Calculations on HgGaCl4 (space group P-1) (species: GaCl3) with rev-vdW-DF2 yield an energy to give off solid GaCl3 of 0.19 eV per formula unit of GaCl₃ and a first-stage gravimetric GaCl$_{3}$ release capacity of 42.7 %.